Relaxed structures from a DFT study of the reaction CCHCH2CCCHCHC* → CCH2CHC* + CCHCHC* on Rh(211) precovered with 5.6 O per nm²

They can include metastable forms and reference structures, such as a clean host or a free molecule. Learned potentials proposed many of the starting structures, and made any amorphous part.

A slab (O6Rh72), relaxed in rev-vdW-DF2 with the first 36 atoms held:
78
Lattice="10.4379 0 0 -2.0876 10.227 0 0 0 25" pbc="T T F"
Rh 9.394 0.852 6
Rh 7.307 2.557 6
Rh 5.219 4.261 6
Rh 3.131 5.966 6
Rh 1.044 7.67 6
Rh -1.044 9.375 6
Rh 3.479 0 6.778
Rh 1.392 1.704 6.778
Rh -0.696 3.409 6.778
Rh 7.654 5.114 6.778
Rh 5.567 6.818 6.778
Rh 3.479 8.523 6.778
Rh 5.915 0.852 7.556
Rh 3.827 2.557 7.556
Rh 1.74 4.261 7.556
Rh -0.348 5.966 7.556
Rh 8.002 7.67 7.556
Rh 5.915 9.375 7.556
Rh 0 0 8.334
Rh 8.35 1.704 8.334
Rh 6.263 3.409 8.334
Rh 4.175 5.114 8.334
Rh 2.088 6.818 8.334
Rh 0 8.523 8.334
Rh 2.436 0.852 9.112
Rh 0.348 2.557 9.112
Rh 8.698 4.261 9.112
Rh 6.611 5.966 9.112
Rh 4.523 7.67 9.112
Rh 2.436 9.375 9.112
Rh 6.959 0 9.89
Rh 4.871 1.704 9.89
Rh 2.783 3.409 9.89
Rh 0.696 5.114 9.89
Rh -1.392 6.818 9.89
Rh 6.959 8.523 9.89
Rh 7.303 2.544 10.636
Rh 5.207 4.255 10.636
Rh 9.383 0.857 10.677
Rh 3.138 5.955 10.677
Rh 1.04 7.659 10.66
Rh -1.054 9.369 10.66
Rh 1.386 1.688 11.443
Rh 7.656 5.115 11.37
Rh 3.464 8.514 11.443
Rh 1.385 10.219 11.387
Rh 9.72 3.379 11.455
Rh 5.541 6.79 11.455
Rh 5.917 0.824 12.163
Rh 3.799 2.554 12.163
Rh 1.739 4.277 12.155
Rh -0.32 5.966 12.17
Rh 7.997 7.698 12.17
Rh 5.931 9.377 12.155
Rh 6.251 3.394 12.892
Rh 0.002 0.017 13.042
Rh 2.104 6.823 13.042
Rh -0.033 8.483 13.027
Rh 8.31 1.752 13.099
Rh 4.231 5.083 13.101
Rh 8.683 4.29 13.742
Rh 6.642 5.957 13.742
Rh 2.406 0.793 13.758
Rh 0.332 2.53 13.752
Rh 4.5 7.65 13.753
Rh 2.383 9.334 13.758
Rh 9.029 6.798 14.418
Rh 0.686 5.144 14.46
Rh 6.99 8.519 14.461
Rh 4.913 1.757 14.562
Rh 2.744 3.428 14.612
Rh 4.897 10.194 14.611
O 7.012 1.878 14.758
O 4.61 3.837 14.761
O 3.704 0.276 15.172
O 7.847 5.349 15.217
O 0.97 3.438 15.416
O 5.261 8.458 15.416
